DFT results

N on O's site with added H near the interface of amorphous SiO2 on β-Ga2O3(-201), 3.1 Å into the β-Ga2O3 from interface 1 by HSE06 hybrid DFT (remark: one site in one model; not checked against measurements) → binding energy (positive if bound) relative to interstitial H 5.2 Å into the β-Ga2O3 (Fermi level at mid-gap of β-Ga2O3) 0.52 eV, binding energy (positive if bound) relative to interstitial H 5.2 Å into the β-Ga2O3 (Fermi level at the CBM of β-Ga2O3) 0.22 eV